r²SCAN + SOC run on FeSi-type PtGa, conduction-band electrons (remark: The undoped crystal's own electrons and holes change the coefficient by 10 μV/K or more up to 10²¹ per cm³ at 300 K, up to 10²¹ at 600 K and up to 10²¹ at 900 K, and the second set's often at heavier doping and lower temperature too. Those values, of which some even have their sign reversed, hang on the overlap, and on giving electrons and holes the same relaxation time. HSE06 gives these bands no gap) finished: thermopower S with 1e+18 carriers/cm³ at 300 K = 17 uV/K, thermopower S with 1e+19 carriers/cm³ at 300 K = 17 uV/K, thermopower S with 1e+20 carriers/cm³ at 300 K = 17 uV/K, thermopower S with 1e+21 carriers/cm³ at 300 K = 13 uV/K
r²SCAN+U run on FeSbO₂F₂ in No. 15, T = 600 K finished: κph = 3.2 W m-1 K-1, lattice thermal conductivity κl in the absence of isotopic disorder = 3.2 W m-1 K-1, lattice thermal conductivity of a polycrystal with 100 nm grains = 2.6 W m-1 K-1, phonon thermal diffusivity = 1.1 mm²/s, CV/V = 2.95 MJ/(m³ K), specific-heat-weighted anharmonic phonon linewidth in percent of frequency = 4.8
r²SCAN+U run on CaCrO(AsO4) in C2/c, at 600 K finished: κL along a in a single 100 nm grain = 2.3 W m-1 K-1, lattice thermal conductivity along the b axis within a single 100 nm grain = 2.1 W m-1 K-1, κL along c in a single 100 nm grain = 2.4 W m-1 K-1
r²SCAN run on ZrNi₂Al₅ in No. 139 finished: elastic compliance sum S11 + S12 at 0 K = 3.90 1/TPa, compliance coefficient S13 (0 K) = -1.30 1/TPa, compliance coefficient S33 (0 K) = 5.19 1/TPa